DFT (r2SCAN) gives TiSb2P2 in Amm2, no. 38 (remark: doubtful: the cell and its end members may not have kept one structure) an energy of mixing from TiP4 and TiSb4 in the Cmmm structure of 20.92 meV/atom.